Calculated properties

Measurements on unstrained B2Ti (P6/mmm) find a resistivity of 9 μΩ cm (298 K, probably sintered sample). When AlB2-type B2Ti (-2.4% axial strain in the [1-100] direction) is calculated with r2SCAN meta-GGA, the resistivity at 300 K is 6.0 μΩ cm. In the lab, Ag (Fm-3m) shows a resistivity of 1.59 μΩ cm (DC). When fcc Ag is calculated with r2SCAN meta-GGA, the resistivity at 300 K is 1.8 μΩ cm. We ran DFT (PBEsol) on Si2Sn2Sr (P-3m1, no. 164) and found that its resistivity at 300 K is 24.2 μΩ cm. In the lab, Y (P63/mmc) shows a resistivity of 59.6 μΩ cm (hcp, 298 K). We ran DFT (PBEsol) on hcp Y and found that its resistivity at 300 K is 50.9 μΩ cm. When B2 RuTi (Pm-3m, no. 221) is calculated with DFT (PBEsol), the resistivity at 300 K is 5.1 μΩ cm. Measurements on Os (P63/mmc) find a resistivity of 9.66 μΩ cm (273 K). We ran DFT (PBEsol) on hexagonal close-packed Os and found that its resistivity at 300 K is 6.9 μΩ cm. Measurements on unstrained Mo (Im-3m) find a resistivity of 5.2 μΩ cm (293 K). When Mo (Im-3m, no. 229) (+3% axial strain in the [111] direction) is calculated with DFT (PBEsol), the resistivity at 300 K is 5.6 μΩ cm. When GaTi2 (P63/mmc, no. 194) (-1.5% biaxial strain parallel to (0001)) is calculated with DFT (PBEsol), the resistivity at 300 K is 52.6 μΩ cm.